[r²SCAN+rVV10] As2Be4O (3-1-21) [R-3]: surface energy = 0.62 J/m²
[r2SCAN meta-GGA] C2Ge2Nb2Ta (0001) [P63/mmc]: surface energy = 1.07 J/m²
[r²SCAN+rVV10] NbSe3Si [R-3]: density = 5.15 g/cm³, energy above competing phases = 131 meV/atom, cohesive energy = 4.59 eV/atom
[B3LYP] TlSr2ScV2O10 [P-1]: volume = 14.9 Å³ per atom
[r²SCAN+rVV10] PbSn2Te4 [R3m]: formation energy = -0.27 eV per atom
[r2SCAN meta-GGA] B6N20Sr21 [P2]: net magnetic moment = 0.00 μB per atom
[r2SCAN meta-GGA] HfN3Ti2 [C2/c]: shear modulus = 180 GPa, Young's modulus = 444 GPa
[r2SCAN meta-GGA] Co3NiY2 [R-3m]: volume = 15.5 Å³ per atom
[r2SCAN meta-GGA] NbZnGaAl [Pmmm]: formation energy = -0.29 eV per atom
[r2SCAN meta-GGA] HfTi5C4 [C2/m]: volume = 12.7 Å³ per atom
[r2SCAN meta-GGA] α-AsRh2: resistivity at 300 K = 4.5 μΩ cm
[r2SCAN meta-GGA] AlAsO4 [P21/c]: net magnetic moment = 0.00 μB per atom
[r2SCAN meta-GGA] B2CaGeO6 [R-3]: volume = 10.0 Å³ per atom
[r2SCAN meta-GGA] Hf2O2SSe [P21]: shear modulus = 62 GPa, Young's modulus = 163 GPa
[r2SCAN meta-GGA] CdCu5O12V2 [Pn-3]: net magnetic moment = 0.05 μB per atom
[r2SCAN meta-GGA] Zn2OH(OH) [Pmn21]: volume = 10.7 Å³ per atom
[r2SCAN meta-GGA] AlCaLaSi [Amm2]: mean energy of a set of vacancies = 1.91 eV
[r2SCAN meta-GGA] OsRe3Sc2 (10-11) [P63/mmc]: surface energy = 2.74 J/m²
[r2SCAN meta-GGA] NbFeSb [Pnma]: volume = 17.2 Å³ per atom
[r²SCAN+rVV10, without spin-orbit coupling, at 300 K] AgSe7SiY3 [R3]: density-of-states mass of the electrons = 2.14 mₑ, density-of-states mass of the holes = 2.50 mₑ
[r²SCANh] Ga3N5TiZn [P1]: net magnetic moment = 0.00 μB per atom
[r2SCAN meta-GGA] In2N3Sc4 [P-3m1]: formation energy = -1.55 eV per atom
[r2SCAN meta-GGA] AlC2GaN2Si2 (011) [Pm]: surface energy = 2.46 J/m²
[r2SCAN meta-GGA] CTa (10-12) [P63/mmc]: surface energy = 2.68 J/m² [experiment: CTa (phase not stated): mean surface energy 1.29 J/m² (1373 K)]